Simulation summary

compound, space group, case, theory, remark, result
monoclinic Pt6Ag5, No. 12, "(1 0 0) facet, thickness t = 14.7 Å", r²SCAN+SOC, -, work function 5.22 eV
trigonal Sc2HfN3, No. 164, "P incorporated on the N sublattice (PN) (next to 3 Hf and 3 Sc), 1 of 12 replaced", DFT-LDA, -, density of states within about 0.4 eV of the Fermi level 0.190 states/eV per atom
tetragonal LaYBC2, No. 107, "(1 0 0) facet, thickness t = 5.6 Å", r²SCAN, -, mean distance to the nearest neighbour 1.836 Å; shortest distance between two atoms 1.452 Å
tetragonal Na2BeGeSe4, No. 82, -, GGA-PBEsol, -, calculated widest gap near the Fermi level 1.925 eV; calculated gap between filled and empty levels 1.925 eV
TiNiGe, -, "(110)-oriented film, roughly 8 angstroms thick, using the ordered phase's crystallographic axes, outermost germanium atoms replaced by silicon", HSE12s, -, calculated smallest direct gap 0.467 eV
monoclinic In3GaAl2As6, No. 6, "Zn incorporated on the Al sublattice (ZnAl) (site 2 of 2), 1 of 4 replaced", PBEsol+D3, -, calculated widest gap near the Fermi level 0.237 eV; calculated gap between filled and empty levels 0.000 eV
tetragonal LaY2Ag3, No. 123, -, r²SCAN, -, lattice constant a 3.661 Å; lattice constant c 11.20 Å; density 7.084 g/cm³; mean distance to the nearest neighbour 3.145 Å; mean distance from Ag to its 13 nearest neighbours 3.357 Å
monoclinic Cu2CdSiS3Se, No. 8, -, PET-OMat-S (machine-learned potential), -, bulk modulus 70 GPa
trigonal MgCuAs, No. 156, "(11-20) facet, thickness t = 8.2 Å", r²SCAN+D3(BJ)-ATM, -, electron affinity 4.02 eV
trigonal CaMg3Al8, No. 156, "Sn incorporated on the Al sublattice (SnAl) (site 4 of 4), 1 of 24 replaced", DFT-LDA, doubtful: it includes the strain energy of another functional's geometry, substitution energy 0.23 eV
CuSn2GaO4, C2/m, "(100) surface, 5.6 Å film", DFT-LDA, doubtful: it includes the strain energy of another functional's geometry, surface energy 0.66 J/m²
trigonal Zr3TiAs4, No. 156, "neutral vacant Ti site (VTi), supercell size: 32 atoms", r²SCAN, -, density of states within about 0.4 eV of the Fermi level 0.422 states/eV per atom